[Cd(C2O4)(OH)(H2O)2]⁻(aq), distorted trigonal bipyramidal, singlet, ligand bound by 2 carboxyl O; ligand, in any protonation state: oxalate; B3LYP-D4/C-PCM with no outer waters; highest harmonic vibrational frequency: 3830 cm-1
zirconium trialuminide (space group I4/mmm, #139), N_i-V_Zr complex, ZrAl3 prototype, tI16; PBEsol + defect scattering theory (remark: not checked against measurements; another form has nearly the same energy); direction-averaged residual resistivity per atomic percent in the dilute limit: 44.8 μΩ cm per at.%
cobalt disilicide (space group Fm-3m, #225), Ar trapped at a vacancy of Co, Ar with 8 Si in its coordination shell, energy to create the vacancy included, uptake from Ar gas, Co removed to a pure Co reservoir; PBEsol on rescaled r2SCAN geometries (remark: not checked against measurements); solution energy without ZPE correction: 8.01 eV; energy of solution corrected for zero-point vibrations using r2SCAN frequencies: 8.05 eV
gas-phase dissociative electron attachment e⁻ + PH(NEt2)2 → P(NEt2)2 + H⁻; PBE0-D3(BJ)//ωB97X-D3(BJ) (remark: not checked against measurements); thermodynamic energy threshold E_thr at 0 K: 2.47 eV